First-principles data

[r2SCAN] Ga2O3 (C2/m), Zr migration by the vacancy mechanism, β-phase, on Ga's site, paired with a vacancy of Ga, charge -2 (remark: r2SCAN's barrier changed by -0.36 eV from the smaller supercell to the larger, so it may not be converged in the cell's size): [0 1 0] migration barrier = 2.12 eV, highest saddle-point energy for solute jumps = 2.12 eV, activation barrier for migration along the (0 0 1) plane (upper bound) = 3.14 eV, upper limit of the migration energy for three-dimensional diffusion = 3.39 eV